formula; case; method; remark; result
acetic acid adsorbed on Si(111), with one H on each top Si atom; not dissociated, surface concentration 0.87E14 cm-2; r²SCAN+rVV10; at best metastable, as a reacted form is lower in r2SCAN+rVV10; "closest-contact distance between adsorbate H and surface H atoms not bonded to each other 1.89 Å; largest adsorption-induced change in C-H bond length 0.007 Å; largest adsorption-induced change in C-O bond length -0.005 Å; largest adsorption-induced change in O-H bond length 0.004 Å"
HfCp(NMe2)3 adsorbed on TiN(111), with a full layer of NH in the places of the next N; not dissociated, surface concentration 0.68E14 cm-2; r²SCAN+rVV10; an idealized termination; "closest-contact distance between adsorbate H and surface H atoms not bonded to each other 2.00 Å; largest adsorption-induced change in Hf-C bond length -0.045 Å; largest adsorption-induced change in Hf-N bond length 0.021 Å"
Hf(NEtMe)4 adsorbed on 4H-SiC(0001), with one H on each top Si atom; not dissociated, surface concentration 0.64E14 cm-2; r²SCAN+rVV10; -; "closest-contact distance between adsorbate H and surface H atoms not bonded to each other 2.31 Å; largest adsorption-induced change in Hf-N bond length 0.016 Å"
C₂H₆ adsorbed on H-terminated Ge(100)-(2×1) with one H per dimer atom; not dissociated, surface concentration 0.78E14 cm-2; r²SCAN+rVV10; -; "closest-contact distance between adsorbate H and surface H atoms not bonded to each other 2.44 Å; largest adsorption-induced change in C-H bond length 0.003 Å; maximum change in C–C bond length upon adsorption -0.001 Å"
SiH4 adsorbed on β-Si3N4(10-10) with 4.5 NH2 and 4.5 NH per nm²; coverage 0.76 per nm², intact; r²SCAN+rVV10; -; "closest-contact distance between adsorbate H and surface H atoms not bonded to each other 2.10 Å; largest adsorption-induced change in Si-H bond length 0.009 Å"
Si₅H₁₂ adsorbed on the hydroxylated α-Al₂O₃ (0001) surface (15.3 bridging OH nm⁻²); not dissociated, surface concentration 0.73E14 cm-2; r²SCAN+rVV10; -; "closest-contact distance between adsorbate H and surface H atoms not bonded to each other 1.92 Å; maximum change in Si–Si bond length upon adsorption 0.013 Å"